Cs4NdAc3S8 (R-3m) by r²SCAN+rVV10 => cell volume per atom 33.7 Å3/atom
LaY4 (I4/m, No. 87) by DFT-r2SCAN => cell volume per atom 34.4 Å3/atom
Rh3As2 (P21/m, No. 11) by DFT-r2SCAN => cell volume per atom 17.6 Å3/atom
NiSnTe (Pca21, No. 29) by DFT-r2SCAN => cell volume per atom 21.0 Å3/atom
Sr12P6O (R-3, No. 148) by r²SCAN+rVV10 => cell volume per atom 31.8 Å3/atom
KPuBr5 (C2/c) by r²SCAN+rVV10 => cell volume per atom 34.6 Å3/atom
Rb3La2NdS6 (C2/m, No. 12) by r²SCAN+rVV10 => cell volume per atom 29.9 Å3/atom
CuAu6In (P4/mmm, No. 123) by DFT-r2SCAN => cell volume per atom 17.3 Å3/atom
Y8In (I4/mmm, No. 139) by DFT-r2SCAN => cell volume per atom 31.9 Å3/atom
PuS2Cl2 (C2/m, No. 12) by r²SCAN+rVV10 => cell volume per atom 26.4 Å3/atom
C16H20F12O4 (P-1, No. 2) by r²SCAN+rVV10 => cell volume per atom 9.0 Å3/atom
Sc2GaSn (P21/m, No. 11) by DFT-r2SCAN => cell volume per atom 21.8 Å3/atom
CaFeRuGe2 (I-4m2, No. 119) by DFT-r2SCAN => cell volume per atom 17.4 Å3/atom
CrNi2B4 (Immm, No. 71) by DFT-r2SCAN => cell volume per atom 7.8 Å3/atom
Sr2Au2Zn (C2/m, No. 12) by DFT-r2SCAN => cell volume per atom 26.2 Å3/atom
Ac3AgSiS7 (P63, No. 173) by DFT-r2SCAN => cell volume per atom 25.0 Å3/atom
Mn2Pt5Cu (I4/mmm, No. 139) by DFT-r2SCAN => cell volume per atom 14.6 Å3/atom
CsMnSn2Cl8 (P-1, No. 2) by r²SCAN+U+rVV10 => cell volume per atom 29.0 Å3/atom
Ca3AuIn3Sn2 (P-62m) by DFT-r2SCAN => cell volume per atom 25.9 Å3/atom
Hg3VS2F6 (C2/m, No. 12) by r²SCAN+U+rVV10 => cell volume per atom 17.1 Å3/atom
Sn3Sb (P4/mmm) by r²SCAN+rVV10 => cell volume per atom 28.3 Å3/atom
SrMo2O4(PO4)2 (P21/c, No. 14) by DFT-r2SCAN => cell volume per atom 13.6 Å3/atom
TiRhAu2 (P4/nmm) by DFT-r2SCAN => cell volume per atom 16.0 Å3/atom
Ba4PbSeBr2 (P2/m) by r²SCAN+rVV10 => cell volume per atom 39.7 Å3/atom
Cs6PbSe4 (P63mc, No. 186) by r²SCAN+rVV10 => cell volume per atom 42.8 Å3/atom
Pt4AuZn5 (P4/mmm) by DFT-r2SCAN => cell volume per atom 14.5 Å3/atom
Rb3Y3PuO8 (R-3m, No. 166) by DFT-r2SCAN => cell volume per atom 18.4 Å3/atom
LiBe2AlS4 (I-42m) by DFT-r2SCAN => cell volume per atom 16.7 Å3/atom
La3Ni2Ga (P21/c, No. 14) by DFT-r2SCAN => cell volume per atom 24.9 Å3/atom
C10H13Cl3S2Se (P-1, No. 2) by r²SCAN+rVV10 => cell volume per atom 12.2 Å3/atom
Ti4NbAl (Cmcm, No. 63) by DFT-r2SCAN => cell volume per atom 17.0 Å3/atom
ScMn2Pt3 (C2/m, No. 12) by DFT-r2SCAN => cell volume per atom 15.9 Å3/atom